Calculated properties

Calculations on WSeO6 (P4/mmm) with PET-OMAD-S (machine-learned potential) yield a VRH shear modulus G of 119.9 GPa, an E$_{Hill}$ of 287.9 GPa, a C$_{11}$ of 502.4 GPa, a C$_{12}$ of 12.53 GPa, a C$_{13}$ of -10.79 GPa and a C$_{33}$ of 457.3 GPa.
With PBEsol, we obtain for CeRbOSe (Pmm2, No. 25) an isotropic Poisson ratio (VRH) of 0.335, a longitudinal acoustic velocity (polycrystalline average) of 3.128 km/s, a transverse elastic wave velocity in the polycrystal of 1.558 km/s and a Debye temperature from elastic constants of 166.6 K.
With PET-MAD-S 1.6 (machine-learned potential), we obtain for ZnMg$_2$O$_3$ (Immm, No. 71) (under biaxial strain of -2% in the (010) plane) an average volume per atom of 9.2 Å^3/atom.
Calculations on RuOS (Pmn21) (+1.6% biaxial strain in the (001) plane) with PBE yield an average volume per atom of 12.6 Å^3/atom.
Calculations on zinc-blende GaSb (F$\bar{4}$3m, No. 216) with PBE yield an empirical-model Hv of 4.294 GPa, a longitudinal acoustic velocity (polycrystalline average) of 3.949 km/s, a transverse elastic wave velocity in the polycrystal of 2.317 km/s and a Debye temperature from elastic constants of 246.1 K. Experimentally, it has a microindentation hardness of 4.48 GPa, a longitudinal speed of sound of 4.3 km/s, a transverse speed of sound of 2.52 km/s and a Debye temperature of 266 K (zincblende, 300 K).
Calculations on beta-Sb$_2$Te$_3$ with PBE+D3(BJ) yield an a of 15.16 Å, a lattice constant b of 4.241 Å, a unit-cell edge length c of 9.626 Å, a crystallographic density D$_x$ of 6.745 g cm⁻³, a mean NN distance of 2.895 Å and a β (conventional cell) of 94.60 °. In the lab, Sb2Te3 (rhombohedral, R-3m) shows a density of 6.5 g/cm³.
Calculations on PtCoFe$_6$ (P4/mmm, No. 123) (+1.6% biaxial (100) strain at constant perpendicular cell length) with PBEsol yield a mean NN distance of 2.474 Å, a minimum first-shell coordination distance d$_{min}$ of Pt of 2.545 Å and a maximum first-shell Pt–neighbour separation r$_{max}$ of 2.566 Å.
Calculations on NaCdO$_2$ (P4/mmm, No. 123) with PBE yield a C$_{13}$ of 43.06 GPa, a C$_{33}$ of 182.7 GPa and a C$_{44}$ of 34.92 GPa.
Calculations on ScLuO$_3$ (P3m1, No. 156) with LDA yield a calculated bandgap of 3.52 eV.
With PBEsol, we obtain for NbTi$_2$Hf$_3$N$_6$ (Amm2, No. 38) (+1.5% [100] uniaxial strain) an average volume per atom of 10.8 Å^3/atom.
With PBE, we obtain for ordered CdSe$_{0.5}$Te$_{0.5}$ (R$\bar{3}$m, No. 166) a density of states N(E) averaged over approximately E$_F$ ± 0.2 eV of 0.282 states/eV per atom and a ⟨v$_F$⟩ of 4.708 10⁵ m/s.
Calculations on Hf$_2$LaNaO$_6$ (I$\bar{4}$2m, No. 121) (under biaxial strain of +1% in the (110) plane) with r2SCAN yield a strain perpendicular to the (110) plane of -0.561 %.
Calculations on CrV$_2$Li$_3$O$_6$ (C2/m, No. 12) with PBE+U yield an a of 13.06 Å, a lattice constant b of 2.968 Å, a unit-cell edge length c of 5.950 Å and a β (conventional cell) of 103.7 °.
With LDA, we obtain for VMnN$_2$Br$_2$ (P$\bar{6}$m2, No. 187) (+1.5% biaxial (0001) strain at constant perpendicular cell length) a magnetic moment of 0.87 μ_B/atom.
With LDA, we obtain for ZnCoSiO$_4$ (Imma, No. 74) (under biaxial strain of +2% in the (100) plane) a largest on-site spin moment of 2.381 Bohr magnetons.
Calculations on CGeSi$_{14}$ (P$\bar{4}$2m, No. 111) with PBEsol (remark: doubtful: the gap is so narrow that the bands may be crossed or inverted) yield a calculated bandgap of 0.05 eV.